According to PET-OMAD-S (machine-learned potential), Si2GeC in P-4m2 has a volume of 15.0 Å³ per atom. At the PBEsol level, hexagonal TaSiC2 in P6_3mc, hexagonal shows a volume of 12.2 Å³ per atom.